First-principles data

With PBEsol ΔSCF on r2SCAN+rVV10 geometries, we obtain for a surface Hf atom (bonded to 6 O, and to O of the adsorbate; 2.0 Å below the adsorbate-free surface's top heavy atom) beside reacted acetylacetone (enol) (split into C5H7O2 (on Hf) and H (on O)) on bare non-crystalline HfO2 (coverage 0.84 per nm²) (remark: its lab check passed, but had no case like this; one small patch, and a learned potential made the glass; its calibration, in a metal, may not carry over; other products may be lower; less sure for a transition metal in a compound) an E_B(Hf 4f7/2) (adsorbate-free surface E_vac = 0, calibrated to one experimental line) of 21.57 eV.